First-principles data

Compound  Symmetry  Functional  Result
Li2CuSiP  Amm2  r²SCAN  volume per atom 16 A^3/atom
BF5Hg4  P1  optB86b-vdW  volume per atom 20 A^3/atom
Al46Cu3Rh6  I4  r²SCAN  calculated density 3.82 g/cm³; cohesive energy per atom 4.07 eV/atom; total density of states (TDOS) at E_F 0.264 per eV per atom
As3Cd2I  C2/c  HSE  calculated lowest direct bandgap 1.85 eV; calculated density 5.84 g/cm³; formation energy with respect to competing phases 4 meV/atom
H6LiRb2Rh  P-3m1  HSE  calculated energy gap 4.7 eV
Rb3NbO4  Pmn21  r²SCAN  volume per atom 24 A^3/atom
HfSr2Te4  Pbam  HSE  calculated lowest direct bandgap 1.02 eV
CaB2C6  Amm2  r²SCAN  ΔE_f -0.2 eV/atom
anti-CdI2-type dititanium oxide  -  GGA-PBEsol  room-temperature resistivity 23 μΩ-cm
ClNaOPb  P4/nmm  HSE  calculated energy gap 3.4 eV
K2MgGeF6  Fm-3m  r²SCAN  volume per atom 15 A^3/atom
Mg3Rh2Hg  P4/mmm  r²SCAN  magnetic moment 0.0 Bohr magnetons per atom